non-crystalline In–Ga–Zn oxide with [In]:[Ga]:[Zn] = 2:1:2, O atom (bonded to 3 In and 1 Ga; 3.24 Å from the defect) at an O vacancy holding two H (charge +2; as one H on metal and a hydroxyl; the missing O was bonded to 3 In and 1 Zn; nearest metals Zn at 1.9 Å, In at 2.1 Å, In at 2.2 Å, Ga at 3.7 Å and In at 3.8 Å) by r2SCAN meta-GGA (remark: not checked against measurements; a learned potential made the glass; without the cell's charged background, about 0.2 eV higher per unit of positive charge; with the core hole its sign may differ) → initial-state O 1s binding-energy shift (relative to its element's mean in the defect-free film) 0.14 eV, initial-state O 1s binding-energy shift (relative to the same atom without the defect) 0.01 eV
clean Pd(111) surface after uptake of 1.3 Cl atoms/nm², reaction 1/2 Cl2(g) → Cl(surface), 0.79 nm² cell by r2SCAN+rVV10 (remark: this method missed its lab check; its electronic state is in doubt; r2SCAN+rVV10's magnetism here may be an artefact) → mean reaction energy (from zero up to this coverage) -2.13 eV
O vacancy near the interface of HfO2/SiO2 on Si(001) (model 2), 3.7 Å into the amorphous HfO2 from interface 3, the second interface of SiO2 with HfO2, at a site bonded to 3 Hf by HSE06 hybrid DFT (remark: one site in one model) → net spin moment (charge state +2) 0.00 μB, shortest distance across the vacancy, Hf-Hf (charge state +2) 3.75 Å
amorphous Ga-Zn oxide (Ga:Zn = 5:1), O atom (bonded to 3 Ga; 2.38 Å from the defect) at an O vacancy (charge +2; the missing O was bonded to 3 Ga; nearest metals Ga at 1.9 Å, Ga at 2.6 Å, Ga at 2.8 Å, Ga at 3.0 Å and Ga at 3.0 Å) by LAK on r2SCAN geometries (remark: such values missed their lab check; a learned potential made the glass; includes a lasting rearrangement of the glass) → quadrupole coupling C_Q of ¹⁷O 6.34 MHz
gallium(III) nitride (GaN) (P63mc, No. 186), ordered In-for-Ga substitution (1 per 4 Ga sites), wurtzite structure, neutral Ga3InN4 cell of symmetry P3m1, In fills whole (0001) planes, in shear on (10-10) along [-12-10], other stresses relaxed by DFT (PBEsol) (remark: not checked against measurements; earlier instabilities weren't tested) → ideal shear strength (first peak of the true stress) 14.9 GPa, engineering shear strain at the peak stress 26.4 %, change in the ideal shear strength from the pure host's -22.1 %
Pca2₁ ZrO2 with an uncompensated oxygen-vacancy concentration of 3.12% of the O sublattice, clamped to the polar phase's (111) plane at +2% biaxial strain, in its own lowest orientation, Zr32O62 cell by DFT-LDA (remark: not checked against measurements) → shortest edge of the pseudocubic cell 5.047 Å, middle edge of the pseudocubic cell 5.054 Å, longest edge of the pseudocubic cell 5.254 Å
the gas-phase ion-pair formation e⁻ + BCl(NMe2)2 → BCl(NMe2)⁻ + NMe2⁺ (rearranged) + e⁻ by r2SCAN-D4//ωB97X-D3(BJ) (remark: not checked against measurements) → thermochemical threshold energy at 0 K 10.00 eV
neutral hydrolysis in water of the Sc–O bond in the Sc silicate cluster model Sc(OH)2(H2O)–OSi(OH)3, 3 further explicit waters, in pure water, hydrolysis by LC-ωPBE-D3(BJ)/SMD//B3LYP-D4 (remark: this method missed its lab check; the change with temperature is unreliable; the metal has fewer neighbors than in many solids, so may react far more easily than its film; the metal may hold too few waters; ωB97M-V's barriers on metals are below measured ones; forms with a further bridge, which can be much lower, were left out) → log10 of the Eyring rate per bond in s⁻¹ (80 °C, in pure water) 4.7, log10 of the Eyring rate per bond in s⁻¹ (160 °C, in pure water) 5.9